| Compound | Space group | Method | Energy above hull (E_hull) [meV atom⁻¹] | Energy of cohesion [eV/atom] | D_calc [g/cm3] |
|---|---|---|---|---|---|
| K2La(NO3)5·2H2O | Fdd2 | DFT (r2SCAN) | 0.0 | 4.08 | 2.52 |